Computed values

[r2SCAN] CaPdGa4 in Pmma: Pd 4d electron count per atom (filled states) = 9.2, centroid of the occupied Pd 4d PDOS (EF = 0) = -4.43 eV, Ga 4s electron count per atom (filled states) = 1.2, centroid of the occupied Ga 4s PDOS (EF = 0) = -6.49 eV, Ga 4p electron count per atom (filled states) = 2.2, centroid of the occupied Ga 4p PDOS (EF = 0) = -3.67 eV
[r2SCAN] Er2Nb3Ge4 in Pnma, No. 62: Er 5d electron count per atom (filled states) = 2.3, centroid of the occupied Er 5d PDOS (EF = 0) = -2.50 eV, Nb 4d electron count per atom (filled states) = 4.3, centroid of the occupied Nb 4d PDOS (EF = 0) = -2.05 eV, Ge 4s electron count per atom (filled states) = 1.3, centroid of the occupied Ge 4s PDOS (EF = 0) = -9.03 eV
[r²SCAN+rVV10] Tl2MnSiSe4 in I-42m: Se 4p electron count per atom (filled states) = 4.6, Se 4p-band center vs. VBM (occupied states) = -2.35 eV
[r2SCAN] NpPt6B2 in P6/mmm, No. 191: B 2p electron count per atom (filled states) = 2.5, centroid of the occupied B 2p PDOS (EF = 0) = -5.60 eV
[r2SCAN] Y6NiIr5 in Cmmm, No. 65: Y 4d electron count per atom (filled states) = 2.1, centroid of the occupied Y 4d PDOS (EF = 0) = -2.79 eV, Ni 3d electron count per atom (filled states) = 8.9, centroid of the occupied Ni 3d PDOS (EF = 0) = -1.60 eV, Ir 5d electron count per atom (filled states) = 8.1, centroid of the occupied Ir 5d PDOS (EF = 0) = -2.60 eV
[r2SCAN] Sc4RuSb in P21/m, No. 11: Sc 3d electron count per atom (filled states) = 1.9, centroid of the occupied Sc 3d PDOS (EF = 0) = -1.85 eV, Ru 4d electron count per atom (filled states) = 7.5, centroid of the occupied Ru 4d PDOS (EF = 0) = -2.49 eV, Sb 5s electron count per atom (filled states) = 1.6, centroid of the occupied Sb 5s PDOS (EF = 0) = -10.25 eV
[r2SCAN] TaNiPdPt in I-4m2: Ta 5d electron count per atom (filled states) = 3.9, centroid of the occupied Ta 5d PDOS (EF = 0) = -3.43 eV, Ni 3d electron count per atom (filled states) = 8.9, centroid of the occupied Ni 3d PDOS (EF = 0) = -1.65 eV, Pd 4d electron count per atom (filled states) = 9.2, centroid of the occupied Pd 4d PDOS (EF = 0) = -3.98 eV
[r2SCAN] TaMnIrZn in I-4m2: Ta 5d electron count per atom (filled states) = 4.3, centroid of the occupied Ta 5d PDOS (EF = 0) = -3.08 eV, Mn 3d electron count per atom (filled states) = 5.7, centroid of the occupied Mn 3d PDOS (EF = 0) = -3.07 eV, Ir 5d electron count per atom (filled states) = 8.0, centroid of the occupied Ir 5d PDOS (EF = 0) = -3.64 eV
[r2SCAN] Li2PaWO6 in P-1, No. 2: O 2p electron count per atom (filled states) = 4.8, centroid of the occupied O 2p PDOS (EF = 0) = -5.37 eV
[r²SCAN+rVV10] Cs3YU2Te6 in C2/m, No. 12: Cs 5p electron count per atom (filled states) = 6.0, Cs 5p-band center vs. VBM (occupied states) = -9.82 eV, Y 4d electron count per atom (filled states) = 1.8, U 6d electron count per atom (filled states) = 1.9, U 5f electron count per atom (filled states) = 3.2, U 5f-band center vs. VBM (occupied states) = -0.19 eV
[r2SCAN] ordered Zr0.5Ti0.5As0.5P0.5 in P-6m2, No. 187: As 4p electron count per atom (filled states) = 3.8, centroid of the occupied As 4p PDOS (EF = 0) = -3.27 eV, P 3p electron count per atom (filled states) = 3.8, centroid of the occupied P 3p PDOS (EF = 0) = -4.12 eV
[r2SCAN] SrAgGa2Ge in Imm2, No. 44: Ge 4s electron count per atom (filled states) = 1.4, centroid of the occupied Ge 4s PDOS (EF = 0) = -8.84 eV, Ge 4p electron count per atom (filled states) = 3.3, centroid of the occupied Ge 4p PDOS (EF = 0) = -3.00 eV
[r2SCAN] Y2Ni2Te in P-6m2: Te 5p electron count per atom (filled states) = 4.6, centroid of the occupied Te 5p PDOS (EF = 0) = -3.33 eV
[r2SCAN] EuAg2Zn3 in P6/mmm, No. 191: Zn 3d electron count per atom (filled states) = 10, centroid of the occupied Zn 3d PDOS (EF = 0) = -7.52 eV
[r²SCAN+rVV10] Ta3WSe2S6 in Imm2, No. 44: Ta 5d electron count per atom (filled states) = 3.9, W 5d electron count per atom (filled states) = 4.8, centroid of the occupied W 5d PDOS (EF = 0) = -3.17 eV, Se 4p electron count per atom (filled states) = 4.3, centroid of the occupied Se 4p PDOS (EF = 0) = -2.85 eV, S 3p electron count per atom (filled states) = 4.4
[r²SCAN+rVV10] CoAu3(NH3)6(CN)6·2H2O in P-1: Co 3d electron count per atom (filled states) = 7.4, Co 3d-band center vs. VBM (occupied states) = -1.48 eV, Au 5d electron count per atom (filled states) = 9.5, Au 5d-band center vs. VBM (occupied states) = -2.91 eV, C 2p electron count per atom (filled states) = 2.6, C 2p-band center vs. VBM (occupied states) = -4.03 eV